Formula	Symmetry	Theory	Result
Y3N2F2	R-3m	r2SCAN+D4	optical transmission window width above the lowest-energy plasmon 1.20 eV; hyperbolic bandwidth 0.83 eV; chroma C* 56; color coordinate L* 39; CIELAB a* 55; b* color value (+ yellow, − blue) 4
Ca2RhO4	Cmce	r2SCAN	optical transmission window width above the lowest-energy plasmon 0.53 eV; hyperbolic bandwidth 0.79 eV; chroma C* 6; color coordinate L* 61; CIELAB a* -5; b* color value (+ yellow, − blue) 2
Ca2YS3	P-3m1	r2SCAN+rVV10	optical transmission window width above the lowest-energy plasmon 1.84 eV; hyperbolic bandwidth 0.59 eV; chroma C* 35; color coordinate L* 31; CIELAB a* 34; b* color value (+ yellow, − blue) -6
Cs2Ba3O	Pmmn	r2SCAN	optical transmission window width above the lowest-energy plasmon 1.02 eV; hyperbolic bandwidth 0.00 eV; chroma C* 21; color coordinate L* 72; CIELAB a* 2; b* color value (+ yellow, − blue) 21
Ba6SrBi3F8	P4/mmm	r2SCAN+rVV10	optical transmission window width above the lowest-energy plasmon 1.39 eV; hyperbolic bandwidth 1.78 eV; chroma C* 52; color coordinate L* 50; CIELAB a* 47; b* color value (+ yellow, − blue) 22
Ca6BiO6	I4/mmm	r2SCAN	optical transmission window width above the lowest-energy plasmon 2.14 eV; hyperbolic bandwidth 2.26 eV; chroma C* 57; color coordinate L* 83; CIELAB a* -14; b* color value (+ yellow, − blue) 56
CuZnS2	P3m1	r2SCAN	optical transmission window width above the lowest-energy plasmon 0.15 eV; hyperbolic bandwidth 0.05 eV; chroma C* 20; color coordinate L* 30; CIELAB a* 18; b* color value (+ yellow, − blue) -9
Ta2N3	P-4m2	r2SCAN+rVV10	optical transmission window width above the lowest-energy plasmon 0.19 eV; hyperbolic bandwidth 0.72 eV; chroma C* 4; color coordinate L* 63; CIELAB a* -1; b* color value (+ yellow, − blue) -4
B1 hafnium(III) nitride	-	r2SCAN	optical transmission window width above the lowest-energy plasmon 0.13 eV; hyperbolic bandwidth 0.00 eV; chroma C* 5; color coordinate L* 97; CIELAB a* -1; b* color value (+ yellow, − blue) 5
CaScO2	Fd-3m	r2SCAN	optical transmission window width above the lowest-energy plasmon 3.11 eV; hyperbolic bandwidth 0.00 eV; chroma C* 55; color coordinate L* 89; CIELAB a* -9; b* color value (+ yellow, − blue) 54
Sr2LaY2Se4I2	R-3m	r2SCAN+rVV10	optical transmission window width above the lowest-energy plasmon 0.00 eV; hyperbolic bandwidth 0.59 eV; chroma C* 16; color coordinate L* 38; CIELAB a* 13; b* color value (+ yellow, − blue) 9
CaY5P2S4	P-3m1	r2SCAN	optical transmission window width above the lowest-energy plasmon 0.46 eV; hyperbolic bandwidth 0.13 eV; chroma C* 33; color coordinate L* 34; CIELAB a* 22; b* color value (+ yellow, − blue) -24
Ga7N6	R3m	r2SCAN	optical transmission window width above the lowest-energy plasmon 0.00 eV; hyperbolic bandwidth 0.48 eV; chroma C* 3; color coordinate L* 51; CIELAB a* -3; b* color value (+ yellow, − blue) -2
La4Pt3	R-3c	r2SCAN	optical transmission window width above the lowest-energy plasmon 0.00 eV; hyperbolic bandwidth 0.00 eV; chroma C* 38; color coordinate L* 80; CIELAB a* -5; b* color value (+ yellow, − blue) 37
KSr3Ta4O12	Im-3	r2SCAN	optical transmission window width above the lowest-energy plasmon 3.05 eV; hyperbolic bandwidth 0.00 eV; chroma C* 93; color coordinate L* 59; CIELAB a* 54; b* color value (+ yellow, − blue) 75
KMoO3	Pm-3m	r2SCAN	optical transmission window width above the lowest-energy plasmon 1.18 eV; hyperbolic bandwidth 0.00 eV; chroma C* 77; color coordinate L* 53; CIELAB a* 68; b* color value (+ yellow, − blue) 35
K4Ba3Bi7O21	R-3m	r2SCAN+rVV10	optical transmission window width above the lowest-energy plasmon 0.33 eV; hyperbolic bandwidth 0.00 eV; chroma C* 7; color coordinate L* 36; CIELAB a* -5; b* color value (+ yellow, − blue) -5
Sr4TaO6	I4/mcm	r2SCAN	optical transmission window width above the lowest-energy plasmon 2.82 eV; hyperbolic bandwidth 0.59 eV; chroma C* 16; color coordinate L* 21; CIELAB a* -3; b* color value (+ yellow, − blue) -15
Li2MgHf6Zr3N12	P-3m1	r2SCAN	optical transmission window width above the lowest-energy plasmon 0.32 eV; hyperbolic bandwidth 0.00 eV; chroma C* 26; color coordinate L* 37; CIELAB a* 24; b* color value (+ yellow, − blue) -10
LiHf4Te8	C2/m	r2SCAN+rVV10	optical transmission window width above the lowest-energy plasmon 0.11 eV; hyperbolic bandwidth 0.34 eV; chroma C* 22; color coordinate L* 69; CIELAB a* 0.00; b* color value (+ yellow, − blue) 22
TmS	Fm-3m	r2SCAN+rVV10	optical transmission window width above the lowest-energy plasmon 0.00 eV; hyperbolic bandwidth 0.00 eV; chroma C* 24; color coordinate L* 92; CIELAB a* -4; b* color value (+ yellow, − blue) 24
LiSc3S4	R-3m	r2SCAN+rVV10	optical transmission window width above the lowest-energy plasmon 0.47 eV; hyperbolic bandwidth 0.49 eV; chroma C* 28; color coordinate L* 38; CIELAB a* 26; b* color value (+ yellow, − blue) -11
C14H3F4	P-6	r2SCAN	optical transmission window width above the lowest-energy plasmon 1.20 eV; hyperbolic bandwidth 1.45 eV; chroma C* 22; color coordinate L* 24; CIELAB a* 8; b* color value (+ yellow, − blue) -20
Ba4Bi3TeO12	R-3	r2SCAN+rVV10	optical transmission window width above the lowest-energy plasmon 0.29 eV; hyperbolic bandwidth 0.28 eV; chroma C* 9; color coordinate L* 48; CIELAB a* -2; b* color value (+ yellow, − blue) -8
Sr4La5C18	C2/c	r2SCAN	optical transmission window width above the lowest-energy plasmon 0.49 eV; hyperbolic bandwidth 0.00 eV; chroma C* 44; color coordinate L* 42; CIELAB a* 42; b* color value (+ yellow, − blue) 14
AlTi2O4	Fd-3m	r2SCAN	optical transmission window width above the lowest-energy plasmon 0.00 eV; chroma C* 58; color coordinate L* 71; CIELAB a* -3; b* color value (+ yellow, − blue) 57; lowest plasma energy E_p over electric-field directions 1.35 eV
Y2ZrN3	P-3m1	r2SCAN	optical transmission window width above the lowest-energy plasmon 0.62 eV; hyperbolic bandwidth 0.00 eV; chroma C* 41; color coordinate L* 37; CIELAB a* 36; b* color value (+ yellow, − blue) -21
Ti2O2N	C2/m	r2SCAN	optical transmission window width above the lowest-energy plasmon 0.00 eV; hyperbolic bandwidth 0.15 eV; chroma C* 11; color coordinate L* 52; CIELAB a* 1; b* color value (+ yellow, − blue) 11
Rb11Ag3O5	R-3m	r2SCAN+rVV10	optical transmission window width above the lowest-energy plasmon 0.96 eV; hyperbolic bandwidth 0.97 eV; chroma C* 8; color coordinate L* 39; CIELAB a* 5; b* color value (+ yellow, − blue) 6
Mg8Ti2CO9	R-3m	r2SCAN	optical transmission window width above the lowest-energy plasmon 0.17 eV; hyperbolic bandwidth 1.16 eV; chroma C* 6; color coordinate L* 39; CIELAB a* 5; b* color value (+ yellow, − blue) 2
cubic sodium tungsten bronze (NaWO3)	-	r2SCAN	optical transmission window width above the lowest-energy plasmon 1.71 eV; hyperbolic bandwidth 0.00 eV; chroma C* 91; color coordinate L* 92; CIELAB a* -17; b* color value (+ yellow, − blue) 89
KMgSbTe	P4/nmm	r2SCAN	optical transmission window width above the lowest-energy plasmon 0.85 eV; hyperbolic bandwidth 2.47 eV; chroma C* 25; color coordinate L* 83; CIELAB a* -7; b* color value (+ yellow, − blue) 24